MoN₂Ta (P3̄m1); PBE; density of states within about 0.2 eV of the Fermi energy 0.393 states/eV per atom
AgSn₃ (Pm3̄m), under +4.5% shear between [001] and [110]; PBE (remark: doubtful); density of states within about 0.2 eV of the Fermi energy 0.396 states/eV per atom; strain energy per atom 2.471 meV per atom